{"formula": "GaPtSc", "sg": "P-6m2, no. 187", "case": "niobium replacing scandium (Nb_Sc), on 1 of 12 sublattice sites", "xc": "r2SCAN", "remark": "doubtful: the cells may differ in a second way, such as a distortion that only some of them made, so their differences needn't come from the stated change", "energy of substitution [eV]": 1.29}